| crystal | symmetry | method | remark | calculated band gap [eV] | lab value |
|---|---|---|---|---|---|
| Rb2MoOF5 | I4mm | hybrid DFT (HSE06) | - | 3.30 | - |
| C13H13F3O3S | Cc | hybrid DFT (HSE06) | - | 4.89 | - |
| CsAgZrSeS2 | P2_1/m, No. 11 | hybrid DFT (HSE06) | - | 1.13 | - |
| Rb2Pu2HfSe6 | C2/m | hybrid DFT (HSE06) | - | 1.61 | - |
| LiCd2AlTe4 | I-4 | hybrid DFT (HSE06) | - | 2.37 | - |
| AgGa3Cr8Se16 | P-4m2, No. 115 | DFT (r2SCAN) | - | 0.00 | - |
| Ca3Ni3Cu | Cmcm | DFT (r2SCAN) | - | 0.00 | - |
| iron orthotitanate | C2/c, No. 15 | hybrid DFT (HSE06) | - | 1.24 | Fe2TiO4 (Fd-3m): band gap = 2.2 eV |
| SnGeOF2 | C2/m, No. 12 | r2SCAN+rVV10 | - | 3.13 | - |
| C10H8I2N2Pd | C2/c, No. 15 | r2SCAN+rVV10 | - | 1.79 | - |
| Y2RuO6 | P2_1/c, No. 14 | hybrid DFT (HSE06) | - | 1.25 | - |
| C15H20O3 | P21 | r2SCAN+rVV10 | - | 2.81 | - |
| NaLi2(CO3)2 | P-1, No. 2 | hybrid DFT (HSE06) | - | 0.00 | - |
| NH4ScAs2O7 | P2_1/c, No. 14 | DFT (r2SCAN) | - | 4.66 | - |
| LiBa2OsO6 | Fm-3m, No. 225 | hybrid DFT (HSE06) | - | 1.06 | - |
| SmPS | Pnma, No. 62 | DFT (r2SCAN) | 4f levels left out | 0.57 | - |
| K3Hg2Cl7 | I4/mmm, No. 139 | hybrid DFT (HSE06) | - | 1.69 | - |
| Pb2AcFeO6 | R3, No. 146 | hybrid DFT (HSE06) | - | 2.18 | - |
| ZnTi2(PO4)3 | R-3c, No. 167 | hybrid DFT (HSE06) | - | 0.47 | - |
| Tl(H2S)(SH) | P-1, No. 2 | hybrid DFT (HSE06) | - | 2.96 | - |
| HgTiMoO6 | P3 | hybrid DFT (HSE06) | - | 3.05 | - |
| Ba2CoUO6 | Fm-3m, No. 225 | hybrid DFT (HSE06) | - | 2.98 | - |
| TlAg2CrF8 | P2/m, No. 10 | hybrid DFT (HSE06) | - | 2.11 | - |
| CsAgGa2Cl8 | P-3 | hybrid DFT (HSE06) | - | 4.65 | - |